Calculated properties

* an isolated pair of neutral He and Cl atoms, lowest electronic state found: scalar-relativistic r2SCAN highest occupied one-electron energy level at an internuclear separation of 0.6 Å -3.21 eV, highest occupied one-electron energy level at an internuclear separation of 0.7 Å -2.97 eV, highest occupied one-electron energy level at an internuclear separation of 0.8 Å -2.72 eV, highest occupied one-electron energy level at an internuclear separation of 0.9 Å -2.23 eV, highest occupied one-electron energy level at an internuclear separation of 1 Å -2.38 eV, highest occupied one-electron energy level at an internuclear separation of 1.1 Å -3.42 eV
* isolated Mg⁰–Cd⁰ atom pair, lowest electronic state found: scalar-relativistic r2SCAN highest occupied one-electron energy level at an internuclear separation of 0.5 Å -6.44 eV, highest occupied one-electron energy level at an internuclear separation of 0.6 Å -6.53 eV, highest occupied one-electron energy level at an internuclear separation of 0.7 Å -5.58 eV, highest occupied one-electron energy level at an internuclear separation of 0.8 Å -4.95 eV, highest occupied one-electron energy level at an internuclear separation of 0.9 Å -5.30 eV, highest occupied one-electron energy level at an internuclear separation of 1 Å -4.82 eV
* isolated Ni⁰–Au⁰ atom pair, lowest electronic state found: scalar-relativistic r2SCAN highest occupied one-electron energy level at an internuclear separation of 1.4 Å -4.07 eV, highest occupied one-electron energy level at an internuclear separation of 1.5 Å -3.98 eV, highest occupied one-electron energy level at an internuclear separation of 1.6 Å -4.07 eV, highest occupied one-electron energy level at an internuclear separation of 1.8 Å -4.04 eV, highest occupied one-electron energy level at an internuclear separation of 2 Å -4.09 eV, highest occupied one-electron energy level at an internuclear separation of 2.2 Å -4.51 eV
* isolated Be⁰–La⁰ atom pair, lowest electronic state found: scalar-relativistic r2SCAN highest occupied one-electron energy level at an internuclear separation of 1.5 Å -3.17 eV, highest occupied one-electron energy level at an internuclear separation of 1.6 Å -3.09 eV, highest occupied one-electron energy level at an internuclear separation of 1.8 Å -3.50 eV, highest occupied one-electron energy level at an internuclear separation of 2 Å -3.30 eV, highest occupied one-electron energy level at an internuclear separation of 2.2 Å -3.25 eV, highest occupied one-electron energy level at an internuclear separation of 2.4 Å -3.23 eV
* isolated S⁰–As⁰ atom pair, lowest electronic state found: scalar-relativistic r2SCAN highest occupied one-electron energy level at an internuclear separation of 1.8 Å -4.28 eV, highest occupied one-electron energy level at an internuclear separation of 2 Å -4.81 eV
* isolated Ge⁰–Ta⁰ atom pair, lowest electronic state found: scalar-relativistic r2SCAN highest occupied one-electron energy level at an internuclear separation of 0.35 Å -5.68 eV, highest occupied one-electron energy level at an internuclear separation of 0.4 Å -4.96 eV, highest occupied one-electron energy level at an internuclear separation of 0.45 Å -4.80 eV, highest occupied one-electron energy level at an internuclear separation of 0.5 Å -4.91 eV, highest occupied one-electron energy level at an internuclear separation of 0.6 Å -4.83 eV, highest occupied one-electron energy level at an internuclear separation of 0.7 Å -5.17 eV
* isolated Ne⁰–Zn⁰ atom pair, lowest electronic state found: scalar-relativistic r2SCAN highest occupied one-electron energy level at an internuclear separation of 1 Å -3.53 eV, highest occupied one-electron energy level at an internuclear separation of 1.1 Å -3.86 eV, highest occupied one-electron energy level at an internuclear separation of 1.2 Å -4.14 eV, highest occupied one-electron energy level at an internuclear separation of 1.3 Å -4.38 eV, highest occupied one-electron energy level at an internuclear separation of 1.4 Å -4.59 eV, highest occupied one-electron energy level at an internuclear separation of 1.5 Å -4.79 eV
* pair of neutral Pd atoms in vacuum, lowest electronic state found: scalar-relativistic r2SCAN highest occupied one-electron energy level at an internuclear separation of 2.4 Å -4.79 eV